tetragonal NbRuNiSi$_2$ (space group I$\bar{4}$m2) was studied in DFT (PBEsol), where its density equals 7.515 g/cm3, its average distance from each atom to its closest neighbor equals 2.404 Å, its a equals 3.685 Å, its unit cell dimension c equals 10.05 Å and its mean Nb-site bond distance (CN = 16) equals 2.982 Å.